First-principles data

1. Hf₀.₅Zr₀.₅O₂ on SiO₂ (both amorphous), Zr atom (bonded to 6 O at 2.03 to 2.49 Å; 3.9 Å from the defect's centre; 6.0 Å into the amorphous Hf0.5Zr0.5O2 from the interface) at interstitial H (charge +2; spin moment 1 μB; 5.0 Å into the amorphous Hf0.5Zr0.5O2 from the interface) in a stack: HSE06 ΔSCF (remark: atoms' shifts narrowly missed their lab check; one small model of the interface; the mean of any spin-split line) Zr 3d core-level shift relative to the same atom in the defect-free structure 0.28 eV
2. m-hafnium oxide, Zr substitutional on Hf neighboring a Sc substitutional on Hf, charge -1, atom: Zr with 7 O at 2.02 to 2.28 Å, part of the defect: HSE06 ΔSCF on r²SCAN geometries (remark: such values missed their lab check, which had only other elements) Zr 3d core-level binding energy shift relative to substitutional Zr on the Hf site in charge state 0 -0.28 eV
3. orthorhombic Hf₀.₅Zr₀.₅O₂ capacitor with W(001) electrodes and 6.0 excess oxygen atoms per nm², Zr atom (bonded to 6 O at 2.04 to 2.25 Å; 3.4 Å from the defect's centre; 3.1 Å into the orthorhombic Hf0.5Zr0.5O2 from the electrode's outer plane that the polarization points towards) at C on O's site (in the electrode's outer plane that the polarization points towards) in a stack: PBEsol ΔSCF on r²SCAN geometries (remark: atoms' shifts narrowly missed their lab check; one small model of the interface; the stack has a lower, rebuilt form; atoms move off their sites; without the defect, a final state screened by an electron from the metal, up to 1 eV under the poorly screened one; a final state screened by an electron from the metal, up to 1 eV under the poorly screened one) Zr 3d core-level shift relative to the same atom in the defect-free structure 0.10 eV, Zr 3d ΔBE, initial-state part (with defect minus without, same atom) 0.41 eV, final-state term of ΔE_B(Zr 3d) relative to the same atom in the defect-free model -0.31 eV
4. Hf₀.₅Zr₀.₅O₂ on SiO₂/Si(001), Zr atom (bonded to 5 O at 2.00 to 2.37 Å and 1 H at 2.28 Å; bonded to the added H; 4.8 Å into the amorphous Hf0.5Zr0.5O2 from the SiO2/Hf0.5Zr0.5O2 interface nearest the channel's upper face) at interstitial H (charge -1; 4.4 Å into the amorphous Hf0.5Zr0.5O2 from the SiO2/Hf0.5Zr0.5O2 interface nearest the channel's lower face) in a stack: PBEsol ΔSCF on HSE06 geometries (remark: atoms' shifts narrowly missed their lab check; one small model of the interface; includes a wider rearrangement of the stack; a final state kept from drawing electrons into an empty level) Zr 3d core-electron binding energy shift (ΔCEBE), zeroed at the interior average of the amorphous Hf₀.₅Zr₀.₅O₂ film without the defect -0.13 eV, Zr 3d core-level shift in the initial-state approximation, relative to the average for atoms inside the amorphous Hf₀.₅Zr₀.₅O₂ in the absence of the defect -0.05 eV, final-state term in ΔE_B(Zr 3d), taking the interior mean of the defect-free amorphous Hf₀.₅Zr₀.₅O₂ as zero -0.08 eV
5. HZO (space group Pc), O-site vacancy neighboring a W substitutional on Hf, polar orthorhombic phase, Hf and Zr in alternate (001) planes, charge -2, on the O site with 2 Zr at 2.04 to 2.16 Å and 1 Hf at 2.13 Å, atom: Zr with 6 O at 2.19 to 2.50 Å and 1 W at 2.70 Å, 1.8 Å from the defect: HSE06 ΔSCF on r²SCAN geometries (remark: such values missed their lab check, which had only other elements; less sure, as charge may have moved towards the hole) Zr 3d core-level shift relative to the perfect crystal -2.29 eV
6. ZrO₂ on Al₂O₃ (both amorphous), Zr atom (bonded to 6 O at 2.01 to 2.18 Å; 2.7 Å from the defect's centre; 3.0 Å into the amorphous ZrO2 from the interface) at interstitial H (charge +1; 4.1 Å into the amorphous ZrO2 from the interface) in a stack: HSE06 ΔSCF (remark: atoms' shifts narrowly missed their lab check; one small model of the interface) Zr 3d core-level shift relative to the same atom in the defect-free structure 0.37 eV
7. monoclinic ZrO2 (space group P21/c), Be on Zr's site, charge 0, atom: Zr with 7 O at 2.04 to 2.29 Å and 1 Be at 2.79 Å, 2.8 Å from the defect: r²SCAN ΔSCF (remark: such values missed their lab check, which had only other elements; metastable, as the same atoms form a lower defect) Zr 3d core-level shift relative to the perfect crystal -0.04 eV, Zr 3d initial-state CLS vs. defect-free bulk -0.06 eV, final-state contribution to the Zr 3d core-level shift relative to the perfect crystal 0.02 eV
8. orthorhombic Hf0.5Zr0.5O2(100) on amorphous Al2O3, Zr atom (bonded to 6 O at 2.06 to 2.22 Å; 2.2 Å from the defect's centre; 1.4 Å into the orthorhombic Hf0.5Zr0.5O2 from the interface) at an O vacancy (charge 0; at the interface) in a stack: PBEsol ΔSCF on HSE06 geometries (remark: atoms' shifts narrowly missed their lab check; one small model of the interface; the alloy is an ordered stand-in) Zr 3d BE shift with respect to the mean line of pristine o-Hf₀.₅Zr₀.₅O₂ -0.82 eV, initial-state component of the Zr 3d BE shift with respect to the mean line in undefected orthorhombic Hf₀.₅Zr₀.₅O₂ -0.29 eV, final-state relaxation contribution to the Zr 3d binding energy shift relative to the average for atoms inside pristine orthorhombic Hf₀.₅Zr₀.₅O₂ -0.53 eV